Simulation summary

Sr3AlSb3 [Cmce] | HSE06 hybrid DFT | calculated minimum direct energy gap: 1.05 eV | calculated band-gap energy (incl. SOC): 0.86 eV [measured: band gap 0.7 eV]
CeNiBi [F-43m] | HSE06 hybrid DFT | calculated minimum direct energy gap: 1.43 eV
Cr4Al3 [I4/mmm] | r2SCAN meta-GGA | volume: 15 A^3/atom
MgHfO3 [R3c] | G0W0 with spin-orbit coupling | calculated band gap: 7.6 eV
HfMnSb2 [P-3m1] | r2SCAN meta-GGA | total magnetic moment per atom: 1.1 μB per atom
LiCuGe(001) surface [P4/nmm] | r2SCAN meta-GGA | WF: 3.3 eV
zinc-blende BP [F-43m], (111) surface | r2SCAN meta-GGA (remark: may be polar) | E_surf: 2.7 J/m²
C2ONSF [Pca21], (301) surface | r²SCAN+D4 | E_surf: 0.1 J/m²
SbSiSe3 [R-3] | r²SCAN+rVV10 | total magnetic moment per atom: 0.0 μB per atom
Mn3Pt(10-13) surface [P63/mmc] | r2SCAN meta-GGA | E_surf: 1.8 J/m²
Ag3TaS4 [P-43m] | r²SCAN+rVV10 | formation enthalpy: -0.5 eV/atom
RuGa2 [Fddd] | r2SCAN meta-GGA | volume: 14 A^3/atom
Ba2MnO4 [Pnma] | r2SCAN meta-GGA | density: 5.64 g/cm^3 | formation energy with respect to competing phases: 78 meV atom⁻¹ | E_coh: 5.27 eV/atom
Ti8C4O3 [C2/m] | r2SCAN meta-GGA | calculated band gap: 0.0 eV
Fe6GaAl5 [Cmmm] | r2SCAN meta-GGA | maximum local moment m_max: 2.49 μ_B | saturation magnetization: 0.00 T | spin polarization ratio at the Fermi energy (absolute value): 0.00 % | energy of the lowest non-ferromagnetic order relative to the ferromagnetic state: -120.9 meV per magnetic atom
perovskite YRuO3(110) surface | r2SCAN meta-GGA | ionization energy: 4.0 eV
MgMoO3 [Pnma] | r²SCAN+U | modulus of rigidity: 86 GPa | E-modulus: 225 GPa
SnSbSe [C2/m] | r²SCAN+rVV10 | total magnetic moment per atom: 0.0 μB per atom
NaCl-type ScBi | r2SCAN meta-GGA | density: 7.77 g/cm^3 | formation energy with respect to competing phases: 10 meV atom⁻¹ | E_coh: 4.00 eV/atom | density of states at the Fermi level: 0.15 per eV per atom
ScCr(BO3)2 [R-3], (01-12) surface | r2SCAN meta-GGA | E_surf: 1.3 J/m²
V5Ge3B [P63/mcm] | PBEsol+DMFT at 600 K with a fixed double counting, paramagnetic | DMFT bandgap E_g in the PM phase: 0.0 eV | m*/m_DFT from DMFT: 1.30 | Sommerfeld coefficient γ per formula unit from DMFT: 21.0 mJ/(mol K²) | DMFT instantaneous local magnetic moment: 1.862 μ_B | long-time μ_loc (DMFT): 0.30 μ_B
Cr9CoB6 [I4/m] | r²SCAN+DMFT at 600 K with a fixed double counting, paramagnetic | DMFT bandgap E_g in the PM phase: 0.0 eV | m*/m_DFT from DMFT: 1.30 | Sommerfeld coefficient γ per formula unit from DMFT: 38.3 mJ/(mol K²) | largest single-axis instantaneous local moment from dynamical mean-field theory: 1.91 μ_B | maximum single-axis long-lived local moment of the paramagnetic phase from DMFT: 0.21 μ_B
Ba3V2O7 [I4/mmm] | r2SCAN meta-GGA | bulk modulus K: 127 GPa
Heusler Co2NbAl(211) surface [Fm-3m] | r2SCAN meta-GGA | WF: 3.9 eV